First-principles data

compound	space group	case	expt.	theory	ε(0)
rock-salt magnesium sulfide	Fm-3m, no. 225	strained +3.6% in shear between [001] and [110]	unstrained MgS (rock salt, Fm-3m): static permittivity 11	r²SCAN	14.5
anatase-type SnO2	I41/amd	+1.2% biaxial strain in the (001) plane	unstrained SnO2 (cassiterite, P42/mnm): static permittivity 13 (natural mineral, dielectric-liquid separation method)	r²SCAN	9.1